Computed values

free-standing ZrO2 slab (parent phase: polar orthorhombic Pca21, orientation: (100), cation layers: 6), polar axis c, 1×2 cell, bare, doped with 2 Sc for Zr and 1 O vacancy per 51 Å² cell, dopants in the outermost cation layer / LDA on r2SCAN+rVV10 geometries (remark: not checked against measurements; the doped film is only metastable) / solution energy (taking up bixbyite Sc2O3 and giving off monoclinic ZrO2) -0.139 eV per Sc / change on doping in the vacuum-level step (face near the dopants minus far face) -0.27 eV
a free-standing (-111) film of 6 cation layers cut from monoclinic (P21/c) Hf0.5Zr0.5O2, Hf and Zr in alternate planes, bare, doped with 2 Sc for Hf and 1 O vacancy per 44 Å² cell, dopants in the outermost cation layer / PBEsol on r2SCAN+rVV10 geometries (remark: not checked against measurements) / solution energy (taking up bixbyite Sc2O3 and giving off monoclinic HfO2) 0.066 eV per Sc / change on doping in the vacuum-level step (face near the dopants minus far face) -0.78 eV